| compound | symmetry | method | result |
|---|---|---|---|
| tetragonal Hg5S4Se | I-4, no. 82 | DFT (PBEsol) | G_VRH 15.43 GPa; Young's modulus (Voigt–Reuss–Hill average) 42.54 GPa; C11 74.78 GPa; C12 47.23 GPa; C13 52.94 GPa; C33 69.21 GPa |
| monoclinic Ga4PN3 | Cm, no. 8 | DFT (r2SCAN) | G_VRH 85.13 GPa; Young's modulus (Voigt–Reuss–Hill average) 214.3 GPa; highest Γ-point phonon frequency of the simulation cell 603.3 cm⁻¹; E_mix (ref. GaN and GaP, both P63mc) 228.9 meV per atom; Poisson's ratio (Voigt–Reuss–Hill average) 0.259; empirically predicted hardness H_V 12.86 GPa |